compound & case & functional & remark & result \\
\hline
amorphous SiO₂ with 4.1 OH per 100 Å² of surface & MoO2Cl2 adsorbed on a full inhibitor layer of aniline (bound by aniline + OH* → C6H6N* + H2O; 3.4 per nm²), less one molecule per cell,, 1.45 nm² cell, gas at 10 Pa & transition-state theory on rev-vdW-DF2//r2SCAN+rVV10 & not checked against measurements; one patch of a glass that a learned potential made; the slab has a lower form; with estimated vibrations & log10 θ_mol,eq (fractional, non-reactive) at 400 °C -9.9 \\
bare Ru(0001) & (2,4-dimethylpentadienyl)(ethylcyclopentadienyl)ruthenium adsorbed, 1.01 nm² cell, gas at 10 Pa & transition-state theory on optB88-vdW//r2SCAN+rVV10 & not checked against measurements; crowded by its periodic images; the adsorbed molecule has a nearly broken bond & log10 θ_mol,eq (fractional, non-reactive) at 250 °C 0.0 \\